First-principles data

Calculations on tetragonal Na₂H₄InO₄Cl (P4/nmm, #129) with HSE06 yield a calculated band gap of 5.21 eV.